Simulation summary

DFT-HSE06 gives Ru2P [Pnma] (r2SCAN structure, axes b < a < c) a ρλ along the a axis at constant λ of 21.6 ×10⁻¹⁶ Ω m², a resistivity–mean free path product for transport along b, constant-λ approximation of 43.0 ×10⁻¹⁶ Ω m², a resistivity–mean free path product for transport along c, constant-λ approximation of 25.0 ×10⁻¹⁶ Ω m² and a ρ·λ (constant-MFP model, with ρ taken as 3/Tr σ) of 27.4 ×10⁻¹⁶ Ω m².
r²SCAN with spin–orbit coupling gives C15 Au2Na (r2SCAN structure) a ρ₀λ product (constant mean free path approximation) of 15.9 ×10⁻¹⁶ Ω m².
LAK gives AlPt2 [Pnma] (r2SCAN structure, axes b < a < c) a ρλ along the a axis at constant λ of 23.7 ×10⁻¹⁶ Ω m², a resistivity–mean free path product for transport along b, constant-λ approximation of 14.6 ×10⁻¹⁶ Ω m², a resistivity–mean free path product for transport along c, constant-λ approximation of 12.3 ×10⁻¹⁶ Ω m² and a ρ·λ (constant-MFP model, with ρ taken as 3/Tr σ) of 15.7 ×10⁻¹⁶ Ω m².
DFT-HSE06 gives Ba2PdP3 [P21/c] (r2SCAN structure, axes a < b < c) (remark: without dispersion, so weakly bound layers or chains may lie too far apart) a ρ·λ (constant-MFP model, with ρ taken as 3/Tr σ) of 50.5 ×10⁻¹⁶ Ω m².